Relaxed structures from a DFT study of CoCp(CO)2 adsorbed on bare monoclinic HfO2(-111)

They can include metastable forms and reference structures, such as a clean host or a free molecule. Learned potentials proposed many of the starting structures, and made any amorphous part.

A slab (C7CoH5Hf36O74), relaxed in r2SCAN+rVV10 with the first 36 atoms held:
123
Lattice="11.8704 0 0 -4.9449 11.0328 0 0 0 30" pbc="T T F"
O 7.925 3.174 5
O 2.319 6.852 5
O -3.286 10.529 5
O 10.59 0.415 5.448
O 4.985 4.093 5.448
O -0.62 7.771 5.448
O 4.385 0.5 5.553
O -1.22 4.177 5.553
O 5.045 7.855 5.553
O 8.164 0.628 5.949
Hf 9.442 2.306 5.904
O 2.559 4.306 5.949
Hf 3.837 5.984 5.904
O -3.046 7.983 5.949
Hf -1.768 9.662 5.904
O 1.771 1.988 6.135
O 8.036 5.665 6.135
O 2.431 9.343 6.135
Hf 3.791 2.556 6.16
Hf -1.815 6.234 6.16
Hf 4.451 9.911 6.16
Hf 6.25 0.095 6.445
Hf 0.579 0.316 6.425
Hf 0.645 3.773 6.445
Hf 6.844 3.994 6.425
Hf 6.91 7.45 6.445
Hf 1.239 7.671 6.425
O 5.826 2.099 6.943
O 0.221 5.776 6.943
O 6.486 9.454 6.943
O -0.571 2.208 7.154
O 5.695 5.886 7.154
O 0.089 9.564 7.154
O 8.513 3.061 7.492
O 2.908 6.738 7.492
O -2.697 10.416 7.492
O 3.735 2.892 8.128
O -1.881 6.549 8.13
O 4.395 10.239 8.133
O 6.639 0.171 8.499
O 1.023 3.846 8.505
O 7.294 7.54 8.493
O 0.228 0.27 8.732
O 6.494 3.94 8.73
O 0.89 7.62 8.731
Hf 5.482 2.025 9.03
Hf 6.143 9.373 9.031
Hf -0.115 5.71 9.059
O 4.221 0.43 9.203
O 4.867 7.791 9.209
Hf -0.301 2.242 9.309
O -1.38 4.101 9.273
Hf 5.987 5.926 9.262
Hf 0.377 9.589 9.273
O 9.624 1.665 9.544
Hf 8.533 3.529 9.492
Hf 2.923 7.194 9.523
O -1.577 9.044 9.54
Hf -2.669 10.879 9.462
O 4.055 5.351 9.564
Hf 8.371 0.066 9.742
Hf 2.772 3.792 9.731
Hf -2.828 7.439 9.746
O 1.774 1.836 10.039
O 8.028 5.509 10.049
O 2.427 9.177 10.061
O 7.217 1.91 10.279
O 1.627 5.59 10.279
O -3.99 9.287 10.277
O 4.524 2.888 10.636
O -1.087 6.65 10.612
O 5.202 10.269 10.648
O 6.013 6.448 11.255
O 0.391 10.033 11.292
O -0.299 2.525 11.377
O 8.843 3.525 11.614
O -2.402 10.944 11.584
O 3.182 7.209 11.662
O 2.424 3.645 11.798
O -3.177 7.383 11.837
O 3.089 11.015 11.831
Hf 1.514 1.704 12.187
Hf 7.599 1.966 12.328
Hf 7.626 5.478 12.32
Hf 2.066 9.081 12.346
Hf -3.609 9.376 12.335
O -0.062 5.063 12.479
Hf 1.97 5.6 12.456
Hf 4.476 3.226 12.605
O 6.5 3.776 12.594
Hf -1.166 6.898 12.636
Hf 5.134 10.578 12.616
O 0.868 7.405 12.676
O 0.259 0.154 12.782
Hf 5.053 7.147 12.846
O 6.354 8.848 12.812
O 5.714 1.463 12.873
Hf -1.337 3.522 12.871
Hf -0.511 10.798 12.889
O 4.003 5.242 13.107
O 9.455 5.349 13.244
O -1.756 9.016 13.214
O 9.47 1.584 13.254
O 3.278 1.656 13.298
O 3.934 9.039 13.314
O 0.585 2.747 13.829
O 6.584 6.298 13.759
O 1 9.93 13.778
O 1.689 4.606 14.384
C 0.721 3.822 14.621
O -0.738 6.737 14.97
C -0.724 5.638 15.394
H 10.99 1.225 15.534
H 8.684 2.602 15.61
Co -0.68 4.023 15.8
C 10.756 2.031 16.209
C 9.55 2.78 16.226
C -0.244 2.555 17.219
C 9.685 3.784 17.224
H 0.75 2.202 17.44
H 8.956 4.544 17.456
C -0.908 3.633 17.847
H -0.507 4.262 18.626

A slab (C7CoH5Hf36O74), relaxed in r2SCAN+rVV10 with the first 36 atoms held:
123
Lattice="11.8704 0 0 -4.9449 11.0328 0 0 0 30" pbc="T T F"
O 7.925 3.174 5
O 2.319 6.852 5
O -3.286 10.529 5
O 10.59 0.415 5.448
O 4.985 4.093 5.448
O -0.62 7.771 5.448
O 4.385 0.5 5.553
O -1.22 4.177 5.553
O 5.045 7.855 5.553
O 8.164 0.628 5.949
Hf 9.442 2.306 5.904
O 2.559 4.306 5.949
Hf 3.837 5.984 5.904
O -3.046 7.983 5.949
Hf -1.768 9.662 5.904
O 1.771 1.988 6.135
O 8.036 5.665 6.135
O 2.431 9.343 6.135
Hf 3.791 2.556 6.16
Hf -1.815 6.234 6.16
Hf 4.451 9.911 6.16
Hf 6.25 0.095 6.445
Hf 0.579 0.316 6.425
Hf 0.645 3.773 6.445
Hf 6.844 3.994 6.425
Hf 6.91 7.45 6.445
Hf 1.239 7.671 6.425
O 5.826 2.099 6.943
O 0.221 5.776 6.943
O 6.486 9.454 6.943
O -0.571 2.208 7.154
O 5.695 5.886 7.154
O 0.089 9.564 7.154
O 8.513 3.061 7.492
O 2.908 6.738 7.492
O -2.697 10.416 7.492
O 3.736 2.891 8.128
O -1.881 6.549 8.13
O 4.395 10.239 8.134
O 6.639 0.171 8.499
O 1.023 3.846 8.505
O 7.295 7.54 8.493
O 0.229 0.27 8.732
O 6.494 3.94 8.73
O 0.89 7.62 8.731
Hf 5.482 2.025 9.03
Hf 6.144 9.373 9.031
Hf -0.115 5.71 9.059
O 4.221 0.43 9.203
O 4.868 7.791 9.209
Hf -0.301 2.242 9.309
O -1.379 4.101 9.273
Hf 5.988 5.926 9.262
Hf 0.377 9.589 9.273
O 9.625 1.664 9.544
Hf 8.533 3.528 9.492
Hf 2.923 7.194 9.522
O -1.577 9.043 9.54
Hf -2.669 10.878 9.462
O 4.055 5.351 9.564
Hf 8.371 0.066 9.742
Hf 2.772 3.792 9.731
Hf -2.828 7.439 9.746
O 1.775 1.835 10.038
O 8.028 5.509 10.049
O 2.427 9.177 10.061
O 7.217 1.91 10.28
O 1.627 5.59 10.278
O -3.989 9.286 10.277
O 4.524 2.888 10.635
O -1.087 6.65 10.613
O 5.202 10.269 10.648
O 6.014 6.449 11.254
O 0.391 10.032 11.292
O -0.299 2.524 11.377
O 8.844 3.524 11.613
O -2.401 10.943 11.584
O 3.182 7.21 11.662
O 2.425 3.645 11.797
O -3.176 7.383 11.838
O 3.09 11.015 11.832
Hf 1.515 1.703 12.185
Hf 7.599 1.966 12.328
Hf 7.627 5.478 12.32
Hf 2.066 9.081 12.346
Hf -3.608 9.375 12.335
O -0.061 5.062 12.479
Hf 1.971 5.601 12.455
Hf 4.477 3.226 12.604
O 6.5 3.775 12.593
Hf -1.165 6.896 12.638
Hf 5.135 10.577 12.617
O 0.869 7.404 12.678
O 0.26 0.154 12.783
Hf 5.054 7.147 12.846
O 6.355 8.848 12.812
O 5.715 1.463 12.873
Hf -1.337 3.521 12.871
Hf -0.511 10.797 12.889
O 4.004 5.242 13.106
O 9.456 5.347 13.244
O -1.755 9.016 13.215
O 9.471 1.584 13.254
O 3.279 1.655 13.297
O 3.934 9.039 13.314
O 0.589 2.748 13.826
O 6.584 6.298 13.759
O 1.001 9.93 13.778
O 1.692 4.607 14.382
C 0.726 3.821 14.619
O -0.741 6.727 14.974
C -0.726 5.628 15.398
H 11.052 1.213 15.541
H 8.719 2.543 15.624
Co -0.672 4.013 15.804
C 10.802 2.014 16.217
C 9.583 2.74 16.237
C -0.204 2.556 17.224
C 9.702 3.747 17.234
H 0.797 2.222 17.443
H 8.958 4.493 17.468
C -0.887 3.621 17.852
H -0.495 4.258 18.63
